First-principles data

crystal & case & method & remark & result \\
\hline
vacant O site near the boundary between non-crystalline HfO$_{2}$ and non-crystalline In$_{3}$GaZn$_{2}$O$_{8}$ & 0.4 Å from interface 1 in a-HfO$_{2}$, coordinated by 2 Hf, 1 In and 1 Zn & HISS & one site in one model; a metastable level in HSE06; includes a wider rearrangement of the stack; not converged with the cell's size; a lower structure may be missing; the same calculation in HSE06 missed its lab check & (+2/+1) charge transition level above the VBM of amorphous In$_{3}$GaZn$_{2}$O$_{8}$ 3.07 eV \\
V_In + 3 H near the a-Al$_{2}$O$_{3}$/a-In$_{3}$GaZn$_{2}$O$_{8}$ interface & at a depth of 2.3 Å in amorphous In$_{3}$GaZn$_{2}$O$_{8}$ from interface 1 & TASK & one site in one model; the glass itself may hold the carrier; the same calculation in HSE06 missed its lab check & (+2/0) charge transition level above the VBM of amorphous In$_{3}$GaZn$_{2}$O$_{8}$ 0.15 eV \\